Computed values

We ran PBE+D3(BJ) on Hf2Se6Zr (P-3m1, trigonal) (+0.8% isotropic strain within the (0001) plane) and found that its lowest optical phonon at the zone centre (negative if imaginary) is 20.94 cm⁻¹.

We ran PET-MAD-S 1.6 (machine-learned potential) on Ba2Sb2Zn (Ibam, orthorhombic) (-1% isotropic strain within the (001) plane) and found that its energy relative to the unstrained cell is 1.733 meV/atom and its mean in-plane stress, positive in tension is -0.796 GPa.